| compound | space group | system | method | remark | result |
|---|---|---|---|---|---|
| Li2O | Fm-3m | Fe substituting for Li, 1 in 32 | hybrid DFT (HSE06) | doubtful: it includes the strain energy of another functional's geometry | substitution energy 3.65 eV |
| PtFeO2 | - | (11-20) film, about 8 Å thick (on the ordered crystal's own axes) | vdW-DF2 | - | density of states within about 0.2 eV of the Fermi level 0.811 states/eV per atom; spin polarisation near the Fermi level -21.71 %; largest spin moment on one atom 3.161 μB |
| Zr3TiCo4Ge4 | Pm | - | PET-OMat-S (machine-learned potential) | - | transverse speed of sound in a polycrystal 3.140 km/s; elastic Debye temperature 421.0 K |
| TaTi5C4Si2 | P-3m1 | Hf(Ti) (site 1 of 3), on 1 of 20 sublattice sites | r2SCAN+SOC | doubtful: it includes the strain energy of another functional's geometry | substitution energy 0.18 eV |
| C15 ScAl2 | - | Y(Sc), on 1 of 8 sublattice sites | DFT (PBEsol) | - | density of states within about 0.4 eV of the Fermi level 0.552 states/eV per atom |
| Ag2Si4Bi5As | P1 | - | DFT (PBEsol) | - | volume 29.0 Å³ per atom |
| HfZr3CN3 | P4mm | neutral C vacancy, 32-atom cell | MS1 | - | density of states within about 0.4 eV of the Fermi level 0.299 states/eV per atom |
| Sr2RuNbO6 | Fm-3m | Fe(Ru), on 1 of 4 sublattice sites | hybrid DFT (HSE06) | doubtful: the run may have ended in a false, metastable or unconverged electronic or spin state | net spin moment of the cell 4 μB; largest spin moment on one atom 1.027 μB |